Crystal & Symmetry & Theory & Mean surface energy of the equilibrium shape [J/m²] & Share of the equilibrium shape on its main form of face [%] & Flatness of the equilibrium shape & Elongation of the equilibrium shape & Sphericity of the equilibrium shape & Formation energy of a 5 nm particle [eV per atom] \\
\hline
trigonal Al23O7 & P3m1 & DFT-PBEsol & 0.62 & 65 & 3.49 & 1 & 0.69 & -1.034 \\
trigonal Ti2VSn2C2 & P-3m1 & DFT-r2SCAN & 0.75 & 50 & 2.16 & 1 & 0.77 & -0.451 \\